Simulation summary

A surface Ru atom (bonded to H, O and 9 Ru; 1.1 Å below the adsorbate-free surface's top heavy atom; one of 2 alike) beside the adsorbed product of the step Ru(dmbd)(CO)3 → C9H9O3Ru* + H* (Ru(dmbd)(CO)3 dissociates at a C-H bond of one of the diene's methyls; dmbd = 2,3-dimethylbutadiene) on Ru(0001) with a quarter monolayer of atomic oxygen adsorbed at hcp hollows in a (2×2) arrangement (adsorption density 0.99 nm⁻²) was studied in r2SCAN ΔSCF on r2SCAN+rVV10 geometries (remark: its lab check passed, but had no case like this; the product may have lower forms), where its core-level Ru 3d5/2 binding energy (from the Fermi level, calibrated to one measured line) equals 280.06 eV, its core-level Ru 3d5/2 binding-energy shift (relative to the substrate's own line) equals 0.07 eV, its initial-state part of the Ru 3d5/2 shift (relative to the substrate's own line) equals 0.14 eV and its final-state (screening) part of the Ru 3d5/2 shift (relative to the substrate's own line) equals -0.07 eV.